Calculated properties

1. single interstitial Be atom in a-W<sub>50</sub>Si<sub>20</sub>N<sub>30</sub>, optimized from starting points in the largest free-volume pockets, avg. over sites: r²SCAN (remark: a learned potential made the glass) Be magnetic moment at the saddle point of the easiest hop 0 μ_B, distance from Be to its nearest atom at the easiest hop's saddle 1.93 angstrom